Computed values

[DD-r2SCAN] beta-Ga2O3 in C2/m, Zr on Ga's site next to a vacancy of Ga, on the Ga site with 4 O neighbours at a mean 1.84 Å and the Ga site with 4 O neighbours at a mean 1.84 Å, net spin 1 μB at charge +1 and 2 μB at charge 0, in a metastable form at charge +1 (remark: it has rearranged away from the named sites; one charge is never the lowest (negative U); may be a broken-symmetry spin state; its two charges lie on unlike sites): transition level above valence band (+1/0) = 1.03 eV, transition level below conduction band (+1/0) = 4.51 eV
[HSE06 ΔSCF on r2SCAN+rVV10 geometries] hydroxylated w-ZnO(0001) with a bridging OH coverage of 5.6 nm⁻², surface Zn atom (bonded to 3 O, and to O of the adsorbate; 1.4 Å below the adsorbate-free surface's top heavy atom) beside the adsorbed product of the step OH* + EtOH → OEt* + H2O, coverage 0.92 per nm² (remark: the slab has an unscreened polarization field; the slab's own field lowers the top's lines by roughly 0.2 eV against the substrate's; its calibration, in a metal, may not carry over; the product may have lower forms): core-level Zn 2p3/2 binding energy (from the vacuum level of the adsorbate-free surface, calibrated to one measured line) = 1024.41 eV
[r²SCAN] interstitial H near the Al₂O₃/Si(001) interface, 0.5 Å into the amorphous Al2O3 from interface 1, the upper (001) face of Si against Al2O3, bonded to 1 O at charge +1, bonded to 1 Al at charge -1 (remark: one site in one model; its rebonding leaves an atom further out short of a bond; its depth differs with its charge; the same calculation in HSE06 missed its lab check): effective correlation energy U (charge 0) = 0.09 eV
[r²SCAN] amorphous indium gallium zinc oxide with an atomic ratio of In:Ga:Zn = 1:2:1, Ga atom (bonded to 4 O; 2.83 Å from the defect) at an O vacancy (charge 0; the missing O was bonded to 2 Ga and 1 Zn; nearest metals Zn at 1.6 Å, Ga at 1.7 Å, Ga at 2.3 Å, Ga at 2.8 Å and Zn at 3.7 Å) (remark: such values missed their lab check; a learned potential made the glass; the sign means little, as η is near 1): quadrupole coupling C_Q of ⁷¹Ga = 21.1 MHz, field-gradient asymmetry η = 0.91